Simulation summary

| Formula | Symmetry | System | Theory | Remark | WF [eV] |
|---|---|---|---|---|---|
| Ag2CuAl2 | Imm2 | (010) surface, 5.6 Å film | hybrid DFT (HSE06) | - | 4.17 |
| TaNi4Ga | C2/m | (100)-oriented surface, 6.4 Å thick | DFT-PBEsol | - | 4.83 |
| Zr2CoGe | P21/m | (110) surface, 9.0 Å film | DFT-PBEsol | - | 4.53 |
| LaAlGe2 | - | film with its surfaces parallel to the (001) planes, ~7 Å thick, indexed on the ordered crystal's axes | HSE12s+SOC | doubtful: this k-mesh is coarse for a metal | 3.72 |
| Ta3C2 | R-3m | (11-20) surface, 7.8 Å film | hybrid DFT (HSE06) | - | 3.47 |
| LuFe2Si2 | I4/mmm | (100)-oriented surface, 3.9 Å thick | hybrid DFT (HSE06) | doubtful | 4.44 |
| BaCu2In | R-3m | (11-20) surface, 6.7 Å film | rev-vdW-DF2 | - | 3.35 |
| TaIr | - | film with its surfaces parallel to the (101) planes, approx. thickness: 11 Å, orientation: {210} (parent cubic basis), substitution: Pd for outermost Ir | DFT (r2SCAN) | - | 4.55 |
| PbTe2 | I4/mcm | (100)-oriented surface, 10.3 Å thick | MS1 | - | 4.69 |
| Pd7ZnSb2As2 | I4/mmm | (001)-oriented surface, 14.9 Å thick | DFT-PBEsol | - | 4.74 |
| Nb2CuAl3 | P63/mmc | (10-10)-oriented surface, 13.3 Å thick | HISS | - | 4.20 |
| Hf3Si2 | P4/mbm | (101)-oriented surface, 4.8 Å thick | hybrid DFT (HSE06) | - | 3.72 |
| LaPt | Fm-3m | (110)-oriented surface, 4.2 Å thick | hybrid DFT (HSE06) | - | 3.19 |
| Ba2TaO4 | I4/mmm | (001)-oriented surface, 6.6 Å thick | DFT-PBEsol | doubtful | 2.30 |
| Ni8In | I4/mmm | (100)-oriented surface, 7.6 Å thick | BEEF-vdW | - | 4.60 |
| ScSnTe | P4/nmm | (100)-oriented surface, 10.1 Å thick | DFT (r2SCAN) | - | 4.50 |
| Ca2Pd6Sn | P-3m1 | (0001)-oriented surface, 6.0 Å thick | r2SCAN+D3(BJ)+SOC | - | 4.33 |
| Pd4Te | P-421c | (110)-oriented surface, 11.4 Å thick | HISS | - | 4.93 |
| Hf2TiC2 | C2/m | (001)-oriented surface, 17.6 Å thick | hybrid DFT (HSE06) | - | 2.69 |
| Pt7Cu4 | P-1 | (010)-oriented surface, 4.6 Å thick | hybrid DFT (HSE06) | - | 5.39 |
| Sr2IrZn | R3m | (11-20)-oriented surface, 19.5 Å thick | r2SCAN+SOC | - | 2.84 |
| La2Cu3Al | P63/mmc | (10-10)-oriented surface, 14.4 Å thick | vdW-DF2 | - | 1.85 |
| Sr3InAlSi2 | Imm2 | (100)-oriented surface, 8.5 Å thick | hybrid DFT (HSE06) | - | 3.23 |
| Ru2CoCu | P-6m2 | (11-20)-oriented surface, 7.8 Å thick | DFT-PBEsol | - | 4.49 |
| HfPt2Cu | I4/mmm | (100)-oriented surface, 4.0 Å thick | DFT (r2SCAN) | - | 4.75 |
| TiCo6Sn6 | P6/mmm | (10-11)-oriented surface, 4.0 Å thick | DFT-PBEsol | - | 4.50 |
| Li2IrSi3 | P63/mmc | (10-10) surface, 12.9 Å film | r2SCAN+SOC | - | 3.77 |
| In3SnBi | C2/m | (110) surface, 8.3 Å film | TASK | - | 3.70 |
| CrIr5 | - | (10-10) film, about 12 Å thick ({11-20} on the underlying hexagonal axes) | DFT (LDA) | - | 4.81 |
| KCuFCl2 | I4/mcm | (100)-oriented surface, 13.9 Å thick | DFT (LDA) | - | 6.81 |
| IrIn3 | Pnma | (110)-oriented surface, 11.1 Å thick | hybrid DFT (HSE06) | - | 4.17 |
| V5CoPt4 | P4/mmm | (110)-oriented surface, 7.5 Å thick | r2SCAN+rVV10 | - | 4.89 |